monoclinic HfO2 (P21/c), F on O's site next to a vacancy of O, charge -2, spin 1/2, on the O site with 4 Hf at a mean 2.20 Å and the O site with 3 Hf at a mean 2.08 Å, about C1 symmetry, nucleus: F with 3 Hf at 2.11 to 2.25 Å, part of the defect, 3.77 Å from the atom with the most spin | HSE06 (remark: in a test radical the isotropic part was over 25% off the all-electron value) | isotropic part of the fluorine-19 hyperfine coupling 3.36 MHz | anisotropic ¹⁹F hyperfine constant b (A∥ = a + 2b) -1.57 MHz
alpha-quartz SiO2 (P3221), F on O's site next to F on O's site, charge -1, spin 1/2, about C1 symmetry, nucleus: F with 1 Si at 1.58 Å, part of the defect, 3.09 Å from the atom with the most spin | PBEsol on HSE06 geometries (remark: this charge is never the stable one; in a test radical the isotropic part was over 25% off the all-electron value) | isotropic part of the fluorine-19 hyperfine coupling 0.33 MHz | anisotropic ¹⁹F hyperfine constant b (A∥ = a + 2b) 0.94 MHz
4H-SiC, F–N defect pair (F_C–N_C), 4H polytype, charge -1, spin 1/2, on the hexagonal site of C and the quasi-cubic site of C, about C1 symmetry, nucleus: F with 2 Si at 1.63 to 2.01 Å, part of the defect, 2.01 Å from the atom with the most spin | DD-PBE0 on HSE06 geometries | isotropic part of the fluorine-19 hyperfine coupling 17.1 MHz | anisotropic ¹⁹F hyperfine constant b (A∥ = a + 2b) 36.4 MHz | Voronoi spin population of the atom 0.033 electrons
InGaZnO4 (P2/m, #10), Mg–F defect pair (Mg_Zn–F_i), Ga and Zn ordered in rows, charge 0, spin 1/2, about C1 symmetry, nucleus: F with 1 Ga at 1.85 Å and 1 Mg at 1.88 Å, part of the defect, 2.26 Å from the atom with the most spin | PBEsol on HSE06 geometries (remark: a lower, rearranged state exists; in a test radical the isotropic part was over 25% off the all-electron value) | isotropic part of the fluorine-19 hyperfine coupling 29.0 MHz | anisotropic ¹⁹F hyperfine constant b (A∥ = a + 2b) 82.6 MHz
wurtzite GaN, O–F defect pair (O_N–F_i), charge +1, spin 1/2, about C1 symmetry, nucleus: F with 1 Ga at 1.84 Å, part of the defect, 2.18 Å from the atom with the most spin | DD-PBE0 on HSE06 geometries (remark: this charge is never the stable one) | isotropic part of the fluorine-19 hyperfine coupling 289 MHz | anisotropic ¹⁹F hyperfine constant b (A∥ = a + 2b) 122 MHz | Voronoi spin population of the atom 0.063 electrons
θ-Al2O3 (C2/m), F on O's site, charge 0, spin 1/2, on the O site with 3 Al at a mean 1.79 Å, about Cs symmetry, nucleus: F with 3 Al at 1.81 to 1.98 Å, part of the defect, 1.97 Å from the atom with the most spin | PBEsol on HSE06 geometries (remark: this charge is never the stable one; in a test radical the isotropic part was over 25% off the all-electron value) | isotropic part of the fluorine-19 hyperfine coupling 1701 MHz | anisotropic ¹⁹F hyperfine constant b (A∥ = a + 2b) 103 MHz